## cleavage of the B–O bond in the borosilicate glass model cluster B(OH)₂-OSi(OH)₃ by aqueous HF, 2 further explicit waters, etchant at 1 mol/L, associative path
DLPNO-CCSD(T)/CBS//B3LYP-D4 plus ωB97M-V/SMD solvation results
remark: this method missed its lab check
Gibbs energy barrier at 25 °C (largest rise from the reactants or any minimum reached first): 69.7 kJ/mol
log10 of the Eyring rate per bond in s⁻¹ (25 °C, 1 mol/L of etchant): 0.6